Simulation summary

compound  space group  system  theory  alloy mixing energy E_mix [meV per atom]  enthalpic interaction parameter [eV per shared site]  crystallographic density Dx [g cm⁻³]  excess volume over the linear Vegard interpolation between end members [%]
Cu₂ZnSi₀.₉₁₇Ge₀.₀₈₃Te₄  I-42m, no. 121  random substitutional alloy  r2SCAN+rVV10  0.1  0.011  5.81  0.0
CaGe₀.₇₃₃Sn₀.₂₆₇  Cmcm, no. 63  random substitutional alloy  r2SCAN meta-GGA  17.4  0.178  3.97  0.4
Hg0.114Zn0.886Se  F-43m  random alloy  r2SCAN+rVV10  6.1  0.121  5.75  -0.2
AlNb₀.₂₅Ta₀.₇₅O₄  C2/m, no. 12  random substitutional alloy  r2SCAN meta-GGA  0.2  0.006  5.89  0.0